Calculated properties

vdW-DF-C09 gives HfVS4 [P-6m2] (spins alternating (10-10) planes) (remark: doubtful: it includes the strain energy of another functional's geometry) an energy relative to the ferromagnetically initialized configuration of 28.52 meV per V atom.

DFT (LDA) gives spinel Mg2VO4 (ferromagnetic (001) sheets with alternating magnetization) (remark: doubtful: it includes the strain energy of another functional's geometry) an energy relative to the ferromagnetically initialized configuration of 30.38 meV per V atom.

rev-vdW-DF2 gives WVSe2Te2 [No. 187] (spin polarisation off) an energy relative to the ferromagnetically initialized configuration of 28.50 meV per V atom.

DFT (r2SCAN) gives In2V2O3S3 [No. 5] (spin polarisation off) (remark: doubtful: it includes the strain energy of another functional's geometry) an energy relative to the ferromagnetically initialized configuration of 752.9 meV per V atom.

revPBE predicts that Na2VAlO4 [C2/m] (no spin) (remark: doubtful: it includes the strain energy of another functional's geometry) has an energy relative to the ferromagnetically initialized configuration of 621.9 meV per V atom.

DFT-PBE gives InVSe4 [No. 14] (ferromagnetic (001) sheets with alternating magnetization) (remark: doubtful: it includes the strain energy of another functional's geometry) an energy relative to the ferromagnetically initialized configuration of 86.36 meV per V atom.

SCAN predicts that SbVSe4 [No. 187] (ferromagnetic (0001) sheets with alternating magnetization) (remark: doubtful: it includes the strain energy of another functional's geometry) has an energy relative to the ferromagnetically initialized configuration of 15.87 meV per V atom.

PBE+U gives WVO4 [No. 14] (spin polarisation off) (remark: doubtful: it includes the strain energy of another functional's geometry) an energy relative to the ferromagnetically initialized configuration of 1467 meV per V atom.

DFT (LDA) gives rutile VO2 [P42/mnm] (spins alternating (101) planes) (remark: doubtful: it includes the strain energy of another functional's geometry) an energy relative to the ferromagnetically initialized configuration of 20.48 meV per V atom.

DFT (LDA) predicts that HfNbV2O8 [No. 12] (spin polarisation off) has an energy relative to the ferromagnetically initialized configuration of 209.2 meV per V atom.

DFT-PBE gives LaVO3 (lanthanum vanadium trioxide) [No. 62] (spin polarisation off) (remark: doubtful) an energy relative to the ferromagnetically initialized configuration of 263.3 meV per V atom.

PBE+U predicts that corundum-type divanadium trioxide [No. 167] (spin polarisation off) has an energy relative to the ferromagnetically initialized configuration of 1915 meV per V atom.